DFT results

LDA (VWN) run on RuPt3Al4 (P4/mmm) finished: density of states within about 0.2 eV of the Fermi level = 0.286 states/eV per atom
rev-vdW-DF2 run on Ti2PbN (R-3m, #166) finished: density of states within about 0.2 eV of the Fermi level = 0.588 states/eV per atom, mean Fermi velocity = 4.421 10⁵ m/s
DFT-LDA run on Cu3Sb4 (C2/m, #12), at 7.5 gigapascals finished: density of states within about 0.2 eV of the Fermi level = 0.350 states/eV per atom
vdW-DF-C09 run on Ba2RhPdSn4 (Amm2) (remark: doubtful: the k-mesh, or the interpolation on it, may be too coarse) finished: density of states within about 0.2 eV of the Fermi level = 0.458 states/eV per atom